DFT results

Calculations on Ti3MoCN3 in Amm2, no. 38 with MACE-MPA-0 (machine-learned potential) yield a lowest zone-center optical phonon frequency (negative if imaginary) of 118.7 cm^-1.